Hf2PtGa2 (C2/m) by SOGGA11 => density of states within about 0.4 eV of the Fermi level 0.594 states/eV per atom
ScPd2Pb (Fm-3m), neutral Pb-on-Sc antisite defect (Pb_Sc), 32-atom cell by PBEsol => density of states within about 0.4 eV of the Fermi level 0.475 states/eV per atom